DFT results

* the reaction CH2CHCH2* → CH2CHCH* + H* on Al-terminated Ni2Al3(10-11): rev-vdW-DF2 dTS(C-H), breaking bond 1.60 Å, transition-state imaginary-mode wavenumber with immobile slab atoms, sign dropped 1031 cm-1, net atomic Bader charges summed over the adsorbate in the transition state -1.71 e, ZPE(TS) − ZPE(reactant state) -0.17 eV
* Al2SbAs (P-4m2, No. 115), Pb atom occupying an Al lattice site, an ordered alloy: r²SCAN+rVV10 with HSE06 band edges (remark: such peaks were too low in GaN; this method missed its lab check on levels) free-to-bound emission peak (radiative hole capture, initial q = 0) 0.79 eV
* IrCp(CO)2 adsorbed on Ir(111) precovered with 3.7 NH per nm², 1.61 nm² cell: rev-vdW-DF2 (remark: an adsorbate's ring lies on the surface, and has nearly left its metal; the layer has a lower arrangement that the search missed; the search may have missed a lower arrangement of the layer) Bader charge on the adsorbate (net) -0.43 e, ΔΦ (after minus before adsorption) 0.10 eV, highest harmonic wavenumber of the adsorbate 3081 cm-1
* a regular Si-O bond near the interface of HfO2/SiO2 on Si0.75Ge0.25(001) strained to Si, 1.7 Å into the amorphous SiO2 from interface 1, the upper (001) face of Si0.75Ge0.25 against SiO2, total charge 0, reaction: among the atoms of Si-O + H2O, a step that breaks Hf-O and O-H and forms O-H and Si-O: DFT-HSE06 (remark: one path at one site in one model; a more direct path may be much lower; an end point may not be fully relaxed; not checked against measurements) TS energy referenced to the separated reactants, neutral site and gas-phase H2O 1.53 eV
* H interstitial near the HfO2–Ge(001) interface, 0.1 Å into the Ge from interface 2, the lower (001) face of Ge against HfO2, bonded to 1 O at charge +1, bonded to 1 O at charge -1: DFT-HSE06 (remark: one site in one model; its depth differs with its charge) net magnetic moment (spin only) in charge state +1 0.00 Bohr magnetons, shortest bond distance from the H atom, to a neighbouring O, charge state +1 0.960 Å, q_IAO(H), charge state +1 0.40 e
* amorphous indium gallium zinc oxide with an atomic ratio of In:Ga:Zn = 1:3:6, Zn atom (with a share of the trapped electrons; neighbours O at 1.94, 1.95 and 2.01 Å; nearest metal In at 2.56 Å; 3.58 Å from the defect) at interstitial H (charge -1; as a hydroxyl; nearest metals Zn at 2.3 Å, Zn at 2.4 Å, Ga at 2.6 Å, Zn at 2.6 Å and In at 3.0 Å): DFT-r2SCAN (remark: a learned potential made the glass; metals trap two of the electrons, and in HSE06 such forms are almost never as stable as charge +1; includes a lasting rearrangement of the glass) excess s-electron population in the atomic sphere over that of the same atom in the absence of the defect 0.05
* dimerized Ge(100) (2×1) fully covered by OH/H pairs, one per dimer, with the OH groups in line along one side of the row, C atom (in C9H21O3Ti; bonded to H, O and 2 C; one of 3 alike) of the adsorbed product of the step O-H* + Ti(OiPr)4 → O-Ti(OiPr)3* + iPrOH, coverage 0.78 per nm²: HSE06 ΔSCF on r²SCAN+rVV10 geometries (remark: not checked against measurements; the product may have lower forms) core-level C 1s binding-energy shift (relative to C bonded to H, O and 2 C in gaseous Ti(OiPr)4) -0.49 eV
* the reaction Ru(C6H6)(tmm)* → Ru(tmm)* + C6H6* on Ru(0001) precovered with 3.1 tmm per nm², 1.59 nm² cell, tmm: trimethylenemethane: harmonic transition-state theory on rev-vdW-DF2 (remark: this method missed its lab check on clean surfaces' barriers; no saddle, and the path may rise further; may be too fast, as any rise to the separated fragments isn't counted) log10 of the forward rate constant in s⁻¹ at 200 °C -36.6, log10 of the forward rate constant in s⁻¹ at 300 °C -28.3, log10 of the forward rate constant in s⁻¹ at 400 °C -22.4, log10 of the probability of reaction per impinging gas molecule at 300 °C, provided the layer does not block it -40.9
* solid SrF2 (Fm-3m), etch reaction SrF2(s) + Hdmae(g) → SrF(dmae)(g) + HF(g) (dmae = 2-dimethylaminoethoxide): rev-vdW-DF2//r²SCAN+rVV10 (remark: only r2SCAN+rVV10 has a lab check's verdict) ΔE_rxn per atom removed (overall reaction) 4.49 eV
* diffusion of the pair of substitutional Cu and a vacancy on Ta sites in bulk WC-type TaN: RPBE (remark: not checked against measurements; not relaxed in its magnetic state) migration energy 2.89 eV
* AlN (P63mc), cleavage through a sheet of interstitial Ni in the (10-10) plane, wurtzite structure, 1.62 Ni per nm² or 1 per 4 primitive cells of the plane, neutral cell, cut between atomic planes 1.79 Å apart, with Al and N outermost on both sides: DFT-r2SCAN decohesion energy for complete rigid separation 5.495 J/m2
* AuAl2 (Fm-3m), Fe on Al's site: DFT-r2SCAN Fe Bader charge 0.67 e, local magnetic moment on Fe 3.32 Bohr magnetons, relaxation volume -0.8 Å³, d_min(Fe-Au) 2.61 Å, d_min(Fe-Al) 2.98 Å